{"compound": "hexagonal GaN", "system": "cadmium on the gallium site next to iron on the gallium site, charge 0, spin 2, about C1 symmetry, nucleus: Cd with 4 N at 2.16 to 2.24 Å, part of the defect, 3.2 Å from the atom with the most spin", "method": "r2SCAN on HSE06 geometries", "remark": "the isotropic part lacks core polarization", "Fermi contact coupling constant of ¹¹¹Cd [MHz]": -29.6, "b(¹¹¹Cd) [A∥ = a + 2b] [MHz]": 1.44}
{"compound": "4H-SiC", "system": "cadmium on the silicon site, 4H polytype, charge -1, spin 1/2, on the hexagonal site of Si, about C1 symmetry, nucleus: Cd with 4 C at 2.13 to 2.22 Å, part of the defect, 2.22 Å from the atom with the most spin", "method": "HSE06", "remark": "the isotropic part lacks core polarization", "Fermi contact coupling constant of ¹¹¹Cd [MHz]": 285, "b(¹¹¹Cd) [A∥ = a + 2b] [MHz]": -77.8}